DFT results

amorphous Al2O3 with 7.2 OH/nm², reaction O-H* + HfCpCl3 → O-Hf(C5H5)Cl2* + HCl (HfCpCl3 = trichloro(cyclopentadienyl)hafnium), 1.11 nm² cell, gas at 10 Pa by transition-state theory on rev-vdW-DF2//r2SCAN+rVV10 (remark: this method missed its lab check on sticking probabilities; a higher saddle may lie on the way; a lower path may exist; includes a surface proton's move; one patch of a glass that a learned potential made; other bonds change too; the slab has a lower form; with estimated vibrations) => base-10 logarithm of the per-site net rate in s⁻¹ at 150 °C, assuming no competing reactions 4.1, base-10 logarithm of the per-site net rate in s⁻¹ at 250 °C, assuming no competing reactions 4.1, base-10 logarithm of the per-site net rate in s⁻¹ at 350 °C, assuming no competing reactions 3.9, base-10 logarithm of the per-site net rate in s⁻¹ at 450 °C, assuming no competing reactions 3.6
clean tungsten (110) surface, reaction MoCp2H2 → MoH(C5H5)2* + H* (MoCp2H2 = bis(cyclopentadienyl)dihydridomolybdenum) at a full inhibitor layer of acetic acid (bound by AcOH → C2H3O2* + ½ H2; 7.4 per nm²), 1.48 nm² cell, gas at 10 Pa by transition-state theory on r2SCAN+rVV10 (remark: not checked against measurements; from a constrained structure, not a true saddle; the final products' energy is unknown; the inhibitors move aside, over an unknown barrier; with estimated vibrations) => base-10 logarithm of the per-site net rate in s⁻¹ at 150 °C, assuming no competing reactions -58.3, base-10 logarithm of the per-site net rate in s⁻¹ at 250 °C, assuming no competing reactions -47.3, base-10 logarithm of the per-site net rate in s⁻¹ at 350 °C, assuming no competing reactions -39.8
α-quartz SiO2(10-10) with 7.6 vicinal silanols per nm², band of the torsion of OH bonded to Si (mixed with the motion of the slab's own bonds; skeletal bend at Si bonded to four O; 5 modes per cell), 1.3 nm² cell by PBEsol (remark: such values missed their lab check in r2SCAN+rVV10; less sure, as it couples to atoms that were held) => harmonic vibrational frequency (intensity-weighted average) 829 1/cm
MoSi2 in I4/mmm, No. 139, random substitution of molybdenum by silicon, 5.8 per 100 lattice sites, or 17% of the Mo sites by r2SCAN on PBEsol geometries => DOS at EF 0.22 states/(eV atom)
monoclinic (P21/c) Hf0.5Zr0.5O2 with Sc on 6.25% of the cation sites and compensating vacancies on 1.56% of the O sites, clamped to the polar phase's (001) plane at +2% biaxial strain, in its own lowest orientation, one quasi-random Hf15Zr15Sc2O63 cell by r2SCAN (remark: not checked against measurements) => smallest of the three pseudocubic lattice parameters 5.148 Å, bpc (apc ≤ bpc ≤ cpc) 5.152 Å, length of the longest pseudocubic cell edge 5.362 Å
ScRuSi in Pnma, No. 62 by RPBE (remark: not checked against measurements) => product of bulk resistivity and electron mean free path for current along a, with constant mean free path 24.1 ×10⁻¹⁶ Ω m², product of bulk resistivity and electron mean free path for current along b, with constant mean free path 9.71 ×10⁻¹⁶ Ω m², (ρ₀λ)_c, constant mean free path 13.6 ×10⁻¹⁶ Ω m², ρλ averaged over directions at constant λ 13.8 ×10⁻¹⁶ Ω m²
oxidation of the SiGe model compound SiH2(GeH3)–H at the Si–H bond with HO2⁻ in aqueous solution, 3 further explicit waters, etchant at 1 mol/L, multistep oxidation by ωB97M-V/SMD//B3LYP-D4 (remark: this method missed its lab check; the change with temperature is unreliable; probably too high, as this functional overestimates saddles with a long O-O bond) => overall free-energy barrier ΔG‡ (80 °C, largest climb from the reactants or any earlier minimum) 94.1 kJ mol⁻¹, log10 of the Eyring rate constant per bond (s⁻¹) at 80 °C and 1 M etchant -1.0
Ge(SiH3)(OH)2-SiH3 + HO2⁻ reaction in aqueous solution (Ge–Si bond oxidation, SiGe cluster model), 3 further explicit waters, etchant at 1 mol/L, an alternative to the lowest path found, multistep oxidation by LC-ωPBE-D3(BJ)/SMD//B3LYP-D4 (remark: this method missed its lab check; ωB97M-V's barriers for Ge and SiGe are far above those from measured etch rates) => overall free-energy barrier ΔG‡ (25 °C, largest climb from the reactants or any earlier minimum) 60.2 kJ mol⁻¹
gas-phase dissociative ionization e⁻ + MoCpCl(CO) → MoCl(CO)⁺ + Cp + 2 e⁻ by B2GP-PLYP-D3(BJ)//ωB97X-D3(BJ) (remark: not checked against measurements) => thermochemical reaction threshold ΔE(0 K) 12.08 eV
the reaction CH3CH* → CH3C* + H* on Al/Rh-terminated RhAl(110) by harmonic transition-state theory on rev-vdW-DF2 (remark: this method missed its lab check on barriers) => lg(k_fwd/s⁻¹) at 200 °C 8.4, lg(k_fwd/s⁻¹) at 300 °C 9.3, lg(k_fwd/s⁻¹) at 400 °C 9.9, log10(k_rev/s⁻¹) at 300 °C, per site at unit coverages 5.7
amorphous Ga2O3, O atom (bonded to 2 Ga at 1.77 to 1.80 Å), defect-free, quenched sample 4 by LAK on r2SCAN geometries (remark: such values missed their lab check; a learned potential made the glass) => oxygen-17 quadrupolar coupling C_Q -4.07 MHz
HfCl4 adsorbed on bare anatase TiO2(101), coverage 0.86 per nm², intact by ωB97M-V//r2SCAN+rVV10 (remark: not checked against measurements) => energy of adsorption, negative when adsorption is favorable -2.72 eV